Computed values

Within PBEsol, WRu2Zn (Fm-3m, no. 225) (at p = 10 GPa) is found to have a mean atomic volume of 13.4 Å3/atom.
Within SevenNet-0 (machine-learned potential), Au2B (P63/mmc) (remark: doubtful: it relaxed to a cell whose proportions differ from the given one's by over 8%) is found to have an elastic stiffness coefficient c44 of 18.40 GPa, a VRH Poisson's ratio of 0.422, a speed of sound (longitudinal, polycrystalline) of 3.451 km/s, a shear sound speed (polycrystalline) of 1.264 km/s and an elastic-constant Debye temperature TD of 171.7 K.